[rev-vdW-DF2] bare Ni(111) surface, ordered monolayer of the thiol C11H24S (R-SH → RS* + ½ H2, R = undecyl), 5.5 molecules per square nanometre, with 2 in the computational cell (remark: this kind of calculation missed its lab check): monolayer thickness (from the uncoated surface's top atom to the molecules', not counting H) = 15.0 Å
[r2SCAN+rVV10 on rescaled rev-vdW-DF2 geometries] Si/Ti-terminated TiSi(210) with C in a subsurface interstitial position, axes b < c < a, 1.0 C atoms/nm², most stable site up to 2.15 Å deep (remark: the same calculation in rev-vdW-DF2 missed its lab check on pure metals; a host atom moved far off its site): absorption energy (C taken from gaseous CH4 minus 2 H2, negative if exothermic) = 2.14 eV, energy relative to C on the surface = -0.32 eV
[LDA] BaTiO₃ in the perovskite structure with 2 Sr and 2 Hf substituting for Ba and Ti, respectively, per 8 f.u., unstressed Cm phase, single quasi-random configuration, pseudocubic frame with a ≤ b ≤ c (remark: the same calculation in PBEsol on the r2SCAN+rVV10 structure missed its lab check): optical permittivity along a = 5.68, optical permittivity along b = 5.68, optical permittivity along c = 5.39
[r2SCAN+rVV10 on rescaled rev-vdW-DF2 geometries] hydrogen atom adsorbed on the Si/Ti termination of Ti₅Si₃(0001), most favorable site, 2.1 H atoms nm⁻² (remark: the same calculation in rev-vdW-DF2 missed its lab check on pure metals; the slab may have a lower magnetic state): adsorption energy (H taken from gaseous ½ H2, negative if exothermic) = -1.47 eV
[ωB97X-D3(BJ)] activated complex of the insertion SiF₄(g) + GeH₂(g) → GeH₂FSiF₃(g), singlet pathway: Si-F distance (breaking bond) = 1.76 Å, Si-F Mayer bond order (breaking bond) = 0.73, Si-Ge distance (forming bond) = 2.43 Å, Si-Ge Mayer bond order (forming bond) = 0.74, Ge-F distance (forming bond) = 2.08 Å, Ge-F Mayer bond order (forming bond) = 0.33
[LAK on r2SCAN geometries] amorphous 1:3:6 indium-gallium-zinc oxide, O atom (bonded to 2 Ga and 1 Zn at 1.84 to 2.04 Å), quenched, defect-free, sample ID 6 (remark: such values missed their lab check; a learned potential made the glass): quadrupole coupling C_Q of ¹⁷O = 4.39 MHz
[HSE06] N vacancy near the interface of SiO₂ on the polar faces of GaN, 0.7 Å inside GaN from its N-polar (000-1) interface with SiO₂ (interface 2), bonded to 3 Ga and 1 Si (remark: one site in one model; one charge is only metastable; the defect moves or rebonds away from this site; this method missed its lab check): transition level above valence band of GaN (+1/0) = 4.38 eV, transition level below conduction band of GaN (+1/0) = -1.16 eV, transition level above valence band of amorphous SiO2 (+1/0) = 5.43 eV, transition level below conduction band of amorphous SiO2 (+1/0) = 2.04 eV, transition level above valence band of GaN (+1/-1) = 3.61 eV, transition level below conduction band of GaN (+1/-1) = -0.40 eV
[r²SCAN] ZrB2 in P6/mmm, K migration by the vacancy mechanism, on Zr's site, paired with a vacancy of Zr: Bader charge of K (in the lowest state) = 0.55 e, magnetic moment of K (in the lowest state) = 0 μB, relaxation volume (in the lowest state) = 4.0 Å³, shortest K-B distance (in the lowest state) = 2.57 Å, shortest K-Zr distance (in the lowest state) = 3.07 Å
[r2SCAN ΔSCF on r2SCAN+rVV10 geometries] Al₂O₃(0001) (α phase, clean surface), C atom (in C5H7O2; bonded to 3 H and C; one of 2 alike) of reacted acetylacetone (enol) (split into C5H7O2 (on Al) and H (on O)), coverage = 0.73/nm2 (remark: not checked against measurements; other products may be lower): core-level C 1s binding-energy shift (relative to C bonded to 3 H and C in gaseous Hacac, a mean over 2 such atoms) = -0.68 eV, initial-state part of the C 1s shift (relative to C bonded to 3 H and C in gaseous Hacac, a mean over 2 such atoms) = 0.27 eV, final-state (screening) part of the C 1s shift (relative to C bonded to 3 H and C in gaseous Hacac, a mean over 2 such atoms) = -0.95 eV
[optB88-vdW//rev-vdW-DF2] the reaction SiCl3F* → SiCl3* + F* on Si/Ti-terminated C54-TiSi2(131) (axes a < b < c) (remark: the same calculation in rev-vdW-DF2 missed its lab check; the path may rise further; only an estimate, as no saddle converged; further bonds break past the saddle): activation barrier from the adsorbed reactant = 0.12 eV, energy of the transition state relative to the gas-phase reactant = -0.72 eV
[r²SCAN] cubic AlAs, migration of the In interstitial, path: the lowest for long-range travel, charge +3 (remark: a rival form or path lies close; not checked against measurements): lowest principal value of the saddle's elastic dipole less the ground state's orientation average (positive if it expands the crystal) = -4.5 eV, middle principal value of the saddle's elastic dipole less the ground state's orientation average (positive if it expands the crystal) = -1.8 eV, highest principal value of the saddle's elastic dipole less the ground state's orientation average (positive if it expands the crystal) = 3.7 eV
[LAK ΔSCF on r2SCAN geometries] gallium zinc oxide (amorphous, 5 Ga per 1 Zn), Zn atom (neighbours O at 1.88, 1.91, 2.01 and 2.31 Å; nearest metal Ga at 2.89 Å; 2.7 Å from the defect) at interstitial H (charge +1; as a hydroxyl; nearest metals Ga at 2.4 Å, Ga at 2.4 Å, Ga at 2.6 Å, Zn at 2.7 Å and Zn at 3.1 Å) (remark: not checked against measurements; a learned potential made the glass; without the cell's charged background, about 0.2 eV higher per unit of positive charge): core-level Zn 2p binding-energy shift (relative to its element's mean in the defect-free film) = 0.65 eV
[r2SCAN+rVV10] wz-AlN:Zn,Ti with 8.33% Zn and 8.33% Ti as percentages of all cation sites, (0001) film, εxx = εyy = +2%, single SQS cell (Al₄₀Zn₄Ti₄N₄₈), lowest unconstrained switching pathway found, 48 f.u. switched: volume per cation site (at the transition state) = 21.98 Å³, c/a ratio (at the transition state) = 1.549, calculated band gap (at the transition state) = 1.9 eV
[r2SCAN+rVV10] GaN, layered hexagonal, buckling suppressed by constraint, In dopant on 8.33% of cation sites, in-plane lattice fixed to that of wurtzite (0001) at +2% biaxial strain, one Ga₄₄In₄N₄₈ special quasirandom structure (remark: the same calculation in HSE06 missed its lab check): calculated band gap (counting any defect levels) = 1.9 eV
[RPBE] diamond-cubic Ge in Fd-3m, N–vacancy pair, at the experimental lattice parameters, charge state -3, C_3v symmetry: mean distance from N to 3 Ge neighbours (for the defect's N, 64-site cell, one k-point) = 1.977 Å
[r2SCAN+rVV10] hydroxylated anatase TiO2(001), with 4.7 terminal OH per nm², reaction O-H* + O-Ti(NEt2)3* → (O)2Ti(NEt2)2* + HNEt2 (later ligand exchange; following O-H* + Ti(NEt2)4 → O-Ti(NEt2)3* + HNEt2; the grafted Ti is bonded to one O of the surface), 1.28 nm² cell (remark: not checked against measurements): reaction energy (to the separated products, at the best site found) = -0.22 eV